{"formula": "Y2Mg3ONSe3Br", "sg": "P21/m", "xc": "r2SCAN+rVV10", "net magnetization [μB/atom]": 0.00}
{"formula": "ScCoC2", "sg": "P4/nmm", "xc": "r2SCAN", "net magnetization [μB/atom]": 0.00}
{"formula": "Sc3HfC2", "sg": "P-3m1", "xc": "LDA", "remark": "the magnetic order is undecided", "net magnetization [μB/atom]": 0.10}
{"formula": "Zn15Ti16SnO48", "sg": "R3", "xc": "r2SCANh", "net magnetization [μB/atom]": 0.00}
{"formula": "V3Ag", "sg": "P4/nmm", "xc": "r2SCAN", "net magnetization [μB/atom]": 0.00}
{"formula": "RuRhB2", "sg": "P-6m2", "xc": "r2SCAN", "net magnetization [μB/atom]": 0.00}
{"formula": "Mg2Sn7Te10", "sg": "P-3m1", "xc": "r2SCAN", "net magnetization [μB/atom]": 0.00}
{"formula": "CaScHfN3", "sg": "P3112", "xc": "r2SCAN", "net magnetization [μB/atom]": 0.00}